* Al2Zn2Ca (space group P4/mmm): PBEsol (remark: without LO-TO splitting) highest zone-center phonon frequency 312 cm⁻¹
* Mo4TaNb2 (space group R3m): SevenNet-l3i5 (machine-learned potential) formation energy -0.13 eV per atom